DFT results

When neutral As on the Ga site (AsGa) (site 5 of 7) in Ga7PAs4Sb2 [Cm] (calculated in a cell of 42 atoms) is calculated with r2SCAN, the avg. 1NN radial relaxation around the defect (+ outward, − inward) is 0.131 Å and the maximum displacement of a host atom from its unrelaxed position is 0.155 Å. When a neutral B monovacancy (VB) in antifluorite diberyllium boride (calculated in a cell of 48 atoms) is calculated with PBE, the avg. 1NN radial relaxation around the defect (+ outward, − inward) is 0.129 Å and the maximum displacement of a host atom from its unrelaxed position is 0.129 Å. When a neutral Mn vacancy in In2Mn2O7 [Fd-3m] (44-atom cell) is calculated with PBE, the avg. 1NN radial relaxation around the defect (+ outward, − inward) is 0.327 Å and the maximum displacement of a host atom from its unrelaxed position is 0.570 Å. When a neutral Mn-on-Si antisite in Mn3Si [Fm-3m] (32-atom cell) is calculated with PBE (remark: doubtful), the avg. 1NN radial relaxation around the defect (+ outward, − inward) is -0.015 Å and the maximum displacement of a host atom from its unrelaxed position is 0.015 Å. When neutral Zn on the Mg site (ZnMg) (site 3 of 3) in Mg3Zn3S5Se [P3m1] (calculated in a cell of 36 atoms) is calculated with r2SCAN, the avg. 1NN radial relaxation around the defect (+ outward, − inward) is -0.076 Å and the maximum displacement of a host atom from its unrelaxed position is 0.082 Å. We ran PBE+D3(BJ) on a neutral W vacancy in NbWS3Te [P3m1] (24-atom cell) and found that its avg. 1NN radial relaxation around the defect (+ outward, − inward) is 0.023 Å and its maximum displacement of a host atom from its unrelaxed position is 0.087 Å. When a neutral Nb monovacancy (VNb) in Li2NbBiO6 [R-3] (calculated in a cell of 40 atoms) is calculated with PBEsol, the avg. 1NN radial relaxation around the defect (+ outward, − inward) is 0.140 Å and the maximum displacement of a host atom from its unrelaxed position is 1.092 Å. We ran PBEsol on a neutral F monovacancy (VF) (site 6 of 8) in Li4Co3OF8 [Cm] (calculated in a cell of 48 atoms) and found that its avg. 1NN radial relaxation around the defect (+ outward, − inward) is -0.015 Å and its maximum displacement of a host atom from its unrelaxed position is 0.215 Å. When a neutral O monovacancy (VO) (next to 3 Al and 1 Cu) in Cu2GaAlO4 [P-3m1] (calculated in a cell of 32 atoms) is calculated with PBEsol, the avg. 1NN radial relaxation around the defect (+ outward, − inward) is -0.100 Å and the maximum displacement of a host atom from its unrelaxed position is 0.384 Å. When a neutral F monovacancy (VF) in matlockite PbFCl (calculated in a cell of 24 atoms) is calculated with PBE, the avg. 1NN radial relaxation around the defect (+ outward, − inward) is -0.020 Å and the maximum displacement of a host atom from its unrelaxed position is 0.176 Å. When a neutral Se monovacancy (VSe) (next to 3 Nb) in NbMoS2Se2 [P3m1] (calculated in a cell of 24 atoms) is calculated with r2SCAN+D3(BJ), the avg. 1NN radial relaxation around the defect (+ outward, − inward) is 0.148 Å and the maximum displacement of a host atom from its unrelaxed position is 0.373 Å. We ran rev-vdW-DF2 on a neutral S-on-Mo antisite (next to 6 Te) in Mo2STe3 [P3m1] (24-atom cell) and found that its avg. 1NN radial relaxation around the defect (+ outward, − inward) is 0.177 Å and its maximum displacement of a host atom from its unrelaxed position is 0.594 Å.